{"formula": "CdZnS2", "sg": "P3m1", "case": "(11-20) surface, 8.0 Å film", "xc": "DFT (LDA)", "remark": "doubtful: it includes the strain energy of another functional's geometry", "surface energy [J/m2]": 0.46}